{"formula": "A15 Ta3Au", "case": "silver atom occupying a tantalum lattice site (AgTa), substituted fraction x = 1/24", "xc": "TM", "remark": "doubtful: it includes the strain energy of another functional's geometry", "substitution energy [eV]": 0.84}
{"formula": "MgSn7O8", "sg": "I4mm", "case": "aluminum atom occupying a tin lattice site (AlSn) (site 4 of 7), substituted fraction x = 1/14", "xc": "r2SCAN+D3(BJ)+SOC", "remark": "doubtful", "substitution energy [eV]": -1.32}
{"formula": "monoclinic barium bismuthate", "sg": "C2/m", "case": "molybdenum atom occupying a bismuth lattice site (MoBi) (site 1 of 2), substituted fraction x = 1/6", "xc": "DFT-HSE06", "remark": "doubtful: it includes the strain energy of another functional's geometry", "substitution energy [eV]": -4.32}
{"formula": "SrLaFeSnO6", "sg": "Pc", "case": "aluminum atom occupying a tin lattice site (AlSn), substituted fraction x = 1/4", "xc": "DFT-PBEsol", "remark": "not the ground state", "substitution energy [eV]": -2.82}
{"formula": "In5Al2PAs6", "sg": "Imm2", "case": "hafnium atom occupying an indium lattice site (HfIn) (site 2 of 5), substituted fraction x = 1/10", "xc": "r2SCAN+D3(BJ)-ATM", "substitution energy [eV]": 0.44}
{"formula": "Ni13Cu3", "sg": "Amm2", "case": "cobalt atom occupying a nickel lattice site (CoNi) (site 2 of 7), substituted fraction x = 1/26", "xc": "DFT-r2SCAN", "substitution energy [eV]": 0.03}
{"formula": "LaRhNiP2", "sg": "Cmme", "case": "aluminum atom occupying a nickel lattice site (AlNi), substituted fraction x = 1/6", "xc": "DFT-PBEsol", "substitution energy [eV]": 1.72}
{"formula": "Co3Si", "sg": "I4/mcm", "case": "gallium atom occupying a silicon lattice site (GaSi), substituted fraction x = 1/8", "xc": "PET-OMat-S (machine-learned potential)", "substitution energy [eV]": 1.24}
{"formula": "A15 Mo3Ge", "sg": "Pm-3n", "case": "Sb substituting for Mo, 1 in 24", "xc": "r2SCAN+SOC", "remark": "doubtful: it includes the strain energy of another functional's geometry", "substitution energy [eV]": 3.27}
{"formula": "Cu5Se2O", "sg": "P21/m", "case": "I substituting for Se, 1 in 8", "xc": "DFT-r2SCAN", "substitution energy [eV]": 0.35}
{"formula": "Mg3Zr2Ga3", "sg": "Pmmm", "case": "Cd substituting for Mg (site 1 of 3), 1 in 12", "xc": "DFT-r2SCAN", "substitution energy [eV]": -0.10}
{"formula": "CaTiF6 (calcium hexafluorotitanate)", "sg": "Fm-3m", "case": "oxygen atom occupying a fluorine lattice site (OF), substituted fraction x = 1/24", "xc": "SevenNet-l3i5 (machine-learned potential)", "substitution energy [eV]": 3.51}
{"formula": "Ta4Al5", "sg": "I4/mmm", "case": "zinc atom occupying an aluminum lattice site (ZnAl) (next to 8 Al and 4 Ta), substituted fraction x = 1/15", "xc": "PET-MAD-S 1.6 (machine-learned potential)", "substitution energy [eV]": 0.11}
{"formula": "PbSe2", "sg": "Pa-3", "case": "Bi substituting for Se, 1 in 16", "xc": "SCAN+rVV10", "remark": "doubtful: it includes the strain energy of another functional's geometry", "substitution energy [eV]": 0.90}
{"formula": "Mg4Ag2Cu", "sg": "R-3m", "case": "Al substituting for Mg (11-fold site), 1 in 16", "xc": "MS1", "remark": "doubtful: it includes the strain energy of another functional's geometry", "substitution energy [eV]": -0.02}
{"formula": "RbInAs", "sg": "C2/m", "case": "lead atom occupying an indium lattice site (PbIn), substituted fraction x = 1/12", "xc": "DFT-PBEsol", "remark": "doubtful", "substitution energy [eV]": 0.77}
{"formula": "Ba2Al7Ge", "sg": "P-4m2", "case": "Sn substituting for Al (site 3 of 5), 1 in 28", "xc": "r2SCAN+rVV10+SOC", "substitution energy [eV]": -0.22}
{"formula": "IrSn2", "sg": "Fm-3m", "case": "zinc atom occupying a tin lattice site (ZnSn), substituted fraction x = 1/16", "xc": "rev-vdW-DF2", "remark": "doubtful: it includes the strain energy of another functional's geometry", "substitution energy [eV]": 0.41}
{"formula": "Ti2GaN", "sg": "P63/mmc", "case": "Zr substituting for Ti, 1 in 16", "xc": "r2SCAN+SOC", "substitution energy [eV]": 0.47}
{"formula": "FeGe2 (iron digermanide)", "sg": "I4/mcm", "case": "antimony atom occupying a germanium lattice site (SbGe), substituted fraction x = 1/16", "xc": "r2SCAN+rVV10", "substitution energy [eV]": 0.48}
{"formula": "2H-CuAlO2", "sg": "P63/mmc", "case": "S substituting for O, 1 in 16", "xc": "DFT-PBEsol", "substitution energy [eV]": 4.70}
{"formula": "cubic perovskite barium stannate", "case": "zinc atom occupying a tin lattice site (ZnSn), substituted fraction x = 1/8", "xc": "r2SCAN+D3(BJ)", "substitution energy [eV]": 4.95}
{"formula": "BaSi2-type barium digermanide", "case": "potassium atom occupying a barium lattice site (KBa) (9-fold site), substituted fraction x = 1/16", "xc": "DFT (LDA)", "remark": "doubtful: it includes the strain energy of another functional's geometry", "substitution energy [eV]": 1.77}
{"formula": "Fe3Ni", "sg": "I4/mmm", "case": "Cu substituting for Fe (site 1 of 2), 1 in 27", "xc": "DFT-PBEsol", "substitution energy [eV]": -0.06}